Calculated properties

Task: estimate the rSCAN result for SnBi$_2$GeO$_7$ [Imma] (remark: doubtful: it includes the strain energy of another functional's geometry).
Answer: energy of mixing from Bi2Sn2O7 and Bi2Ge2O7 in the Fd-3m structure -0.538 meV/atom

Task: estimate the PBE result for Bi4Sn3GeO14 [R-3m] (remark: doubtful: the cell and its end members may not have kept one structure).
Answer: energy of mixing from Bi2Sn2O7 and Bi2Ge2O7 in the Fd-3m structure -0.160 meV/atom